[PBEsol] otherwise hydrogen-terminated Si(110) surface, band of the bend of SiH bonded to three Si (6 modes per cell) at the reacting site after the step SiH2Cl2(g) → SiHCl2* + H* (at two bonded surface atoms (bare Si and bare Si)), 1.3 nm² cell (remark: not checked against measurements; the product may have lower forms): infrared intensity (per cell, field normal to the surface) = 3.0 km/mol
[PBEsol on HSE06 geometries] SiO2 on Si(001) (model 2), interstitial H (charge +1; 5.4 Å into the amorphous SiO2 from the interface; nearest its centre are H at 0.0 Å, O at 1.0 Å and O at 2.1 Å) in a stack (remark: atoms' shifts narrowly missed their lab check; one small model of the interface): initial-state O 1s binding-energy shift caused by the defect (one atom 2.8 Å from the defect's centre, the higher in value of 2 sorts there) = 1.25 eV, initial-state Si 2p binding-energy shift caused by the defect (one atom 2.9 Å from the defect's centre) = 1.02 eV, initial-state Si 2p binding-energy shift caused by the defect (one atom 3.1 Å from the defect's centre) = 0.82 eV, initial-state O 1s binding-energy shift caused by the defect (one atom 3.1 Å from the defect's centre) = 1.14 eV, initial-state O 1s binding-energy shift caused by the defect (one atom 3.3 Å from the defect's centre) = 0.73 eV, initial-state O 1s binding-energy shift caused by the defect (mean over 3 atoms 3.4 Å from the defect's centre) = 1.18 eV